First-principles data

Bi2MgCaRb2 (space group P-4m2) | DD-RSH-CAM | computed band gap 1.07 eV
HfSnGe2 (space group Pmc21) | r2SCAN meta-GGA | computed band gap 0.00 eV